scission of surface-bound NO into adsorbed N and O on the Si-terminated (011) plane of PtSi (Miller indices referred to axes with b < a < c) by harmonic transition-state theory on optB88-vdW//rev-vdW-DF2 (remark: the same calculation in rev-vdW-DF2 missed its lab check on barriers) → base-10 logarithm of the forward reaction rate constant in s⁻¹ at 200 °C 9.2, base-10 logarithm of the forward reaction rate constant in s⁻¹ at 300 °C 9.9, base-10 logarithm of the forward reaction rate constant in s⁻¹ at 400 °C 10.4
vacancy of Pt beside a vacancy of Se in free-standing monolayer 1T-PtSe2 by dielectric-dependent range-separated hybrid r2SCAN (remark: an unsure charge correction; such values missed their lab check) → double donor level (2+/1+) above E_v -0.10 eV, double donor level (2+/1+) below E_c 2.58 eV, ε(+2/+1) − E_vac -6.55 eV, double acceptor level (1-/2-) above E_v 2.65 eV, double acceptor level (1-/2-) below E_c -0.18 eV, ε(-1/-2) − E_vac -3.79 eV
rock salt GaN with Mg on 8.33% of the cation sites and Nb on 4.17% of the cation sites, stress-free, one quasi-random Ga42Mg4Nb2N48 cell by HSE06 on r2SCAN+rVV10 geometries (remark: the same calculation in r2SCAN+rVV10 missed its lab check) → energy referenced to the wurtzite polymorph 779.1 meV per formula unit
dissociation of adsorbed CH2NCH into adsorbed CH2 and HCN on Ni/Si-terminated NiSi(010) (lattice parameters b < a < c) by harmonic transition-state theory on rev-vdW-DF2 (remark: this method missed its lab check on barriers) → base-10 logarithm of the forward reaction rate constant in s⁻¹ at 200 °C 0.8, base-10 logarithm of the forward reaction rate constant in s⁻¹ at 300 °C 3.2, base-10 logarithm of the forward reaction rate constant in s⁻¹ at 400 °C 4.8, lg(k_rev/s⁻¹) at 300 °C, site-normalised, unit coverages 0.0
rhombohedral ZnInGaO4 in R3m, Ta at the Zn position, ordered structure, +3 charge state by GGA-PBEsol (remark: its small supercell probably lowers the symmetry) → shortest Ta–O distance around Ta (×3) 1.88 angstrom, longitudinal force constant Φ_L(Ta–O) for the 3 O atoms nearest to Ta 22.4 eV/Å², Ta–O distance (4th nearest O atom) 1.89 angstrom, Ta–O stretching force constant for the 4th nearest O atom 19.5 eV/Å², Ta–O distance (5th nearest O atom) 2.29 angstrom, Ta–O stretching force constant for the 5th nearest O atom 0.4 eV/Å²
SiO2/Si(001) (model 3), Si dangling bond (backed by three Si, a centre of the Pb family) with added H near the interface, at a depth of 0.9 Å in the Si from interface 1 by r²SCAN (remark: one site in one model; a lower structure may be missing; the same calculation in HSE06 missed its lab check) → reaction energy ΔE for passivation with a reservoir of H2 molecules (Fermi level in the middle of the silicon band gap, negative when exothermic) -1.11 eV
amorphous HfO2 with 6.7 OH per 100 Å² of surface, (cyclopentadienyl)tris(dimethylamido)hafnium adsorbed on a full inhibitor layer of acetic acid (bound by AcOH + OH* → C2H3O2* + H2O; 6.7 per nm²), less one molecule per cell,, cell footprint 1.19 nm² by transition-state theory on ωB97M-V//r2SCAN+rVV10 (remark: not checked against measurements; a better pose may have been missed; one patch of a glass that a learned potential made; with estimated vibrations) → Arrhenius desorption activation energy of the intact molecule at 250 °C 0.79 eV, log10 of the molecular desorption rate constant in s⁻¹ at 150 °C 9.7, log10 of the molecular desorption rate constant in s⁻¹ at 250 °C 11.5, log10 of the molecular desorption rate constant in s⁻¹ at 350 °C 12.7
electron-impact dissociative attachment of SiHCl3 gas forming SiHCl2 and Cl⁻ by B2GP-PLYP-D3(BJ)//ωB97X-D3(BJ) (remark: not checked against measurements) → 0 K thermochemical threshold energy 1.14 eV